Computed values

DFT (LDA) run on ZrSnS2Se2 (space group P-3m1) (remark: doubtful: it includes the strain energy of another functional's geometry) finished: formation enthalpy = -0.93 eV atom⁻¹